When an O vacancy holding one H in amorphous In-Mg oxide (In:Mg = 5:1) (charge -1, with H bonded to In at 1.80 Å, In at 1.94 Å, and 2.36 Å from the nearest O) is calculated with r2SCAN (remark: a learned potential made the glass; this method's wavenumbers just missed their lab check), the highest harmonic wavenumber of H is 1705 cm-1 and the Bader charge of H is -0.43 e.